Zn5SSe3Te (space group R3m, no. 160), (11-20) face, 8.0 Å thin film; PBEsol+D3(BJ); electron affinity χ: 3.64 eV
NiZrGe (space group P4/nmm, no. 129), (001) face, 12.8 Å thin film; PBEsol; vacuum work function: 3.09 eV
TiHf2SiC4 (space group P3m1, no. 156), (11-20) face, 5.1 Å thin film; r2SCAN+D3(BJ)+SOC; computed Eg^dir: 0.618 eV
LaPdSb2, (100) film, about 9 Å thick, with Sn for the outermost Sb; optPBE-vdW; vacuum work function: 3.80 eV
AuK4Cl3 (space group Pm-3m, no. 221), Te incorporated on the Cl sublattice (TeCl), 1-in-12 replacement; PBEsol; total magnetization of the cell: 1 μ_B; highest spin moment of any atom: 0.645 μ_B
Bi2PbTe4 (space group C2/m, no. 12); r2SCAN+rVV10; volume per atom: 35.0 Å3/atom
ZnCoY2 (space group P4/mmm, no. 123), (110) face, 7.2 Å thin film; BLYP; magnetization M: 0.00 μ_B/atom
HfZr4MoN6 (space group P3m1), Ta substituting for Zr (site 1 of 4), 1 in 16; r2SCAN+SOC (remark: doubtful: it includes the strain energy of another functional's geometry); substitution energy E_sub: 1.11 eV
Ga3Al2P4Sb (space group Cm), (010) surface, 5.9 Å film; LDA (remark: doubtful: it includes the strain energy of another functional's geometry); surface energy per unit area: 0.99 J/m^2
AuAlS2 (space group C2/m); SG4; bulk modulus K: 87 GPa
Zn4CdS2Te3 (space group Cm, no. 8), (010) face, 6.2 Å thin film; HISS; ionization potential (IP): 6.33 eV
GaInSc4N2 (space group P-6m2, no. 187); LDA; DOS near EF (about ±0.2 eV): 0.534 states/eV per atom
Al2In3P4Sb (space group R3m, no. 160), (11-20) face, 4.1 Å thin film; HSE06; computed Eg^dir: 2.623 eV
LuSi2NbO8 (space group I-4, no. 82), neutral Si monovacancy (VSi) (site 1 of 2), 60 atoms per supercell, pure elements as reference; HSE06; formation energy E_f: 13.09 eV
CdCa2Sb2 (space group Pnma, no. 62), (010) face, 9.2 Å thin film; HSE06; computed band gap Eg: 1.11 eV
Pb5Se2Te3 (space group R-3m), (11-20) surface, 4.5 Å film; PBEsol; ionization potential (IP): 4.72 eV